First-principles data

Q: What does r2SCAN give for HfTi2TaO8 (No. 6)?
A: The total magnetic moment per atom is 0.08 μB/atom.

Q: What does HSE06 give for rutile-type nickel difluoride (-1.6% isotropic strain within the (001) plane)?
A: The total magnetic moment per atom is 0.00 μB/atom.

Task: estimate the PBEsol result for RhCo2Ni (No. 25).
Answer: total magnetic moment per atom 1.25 μB/atom

Task: estimate the PBE result for VNiSi (No. 189) (remark: not the ground state).
Answer: total magnetic moment per atom 0.23 μB/atom

Q: What does r2SCAN give for a sheet of iron monotelluride?
A: The total magnetic moment per atom is 1.25 μB/atom.

Q: What does PBEsol give for K2CoSe2 (No. 72) (AFM stacking of FM (010) layers)?
A: The total magnetic moment per atom is 0.00 μB/atom.

Q: What does r2SCAN give for FeSe (R-3m)?
A: The total magnetic moment per atom is 0.00 μB/atom.

Q: What does rev-vdW-DF2 give for MnTiO2Br2 (Pmm2)?
A: The total magnetic moment per atom is 0.00 μB/atom.

Task: estimate the LDA result for hcp cobalt (No. 194).
Answer: total magnetic moment per atom 1.52 μB/atom
Experiment gives it a saturation moment per atom of 1.72 μB (from saturation magnetisation).

Task: estimate the PBE result for skutterudite iron triantimonide (uniaxial [111] strain of -0.8%).
Answer: total magnetic moment per atom 0.25 μB/atom

Q: What does PBE give for CuRh2O4 (Fd-3m)?
A: The total magnetic moment per atom is 0.00 μB/atom.

Task: estimate the PBE result for Heusler MnRh2Sn (Fm-3m).
Answer: total magnetic moment per atom 1.19 μB/atom
Experiment gives MnRh2Sn (Fm-3m) a saturation moment per atom of 0.775 μB (L21, spontaneous magnetisation at 4.2 or 5 K).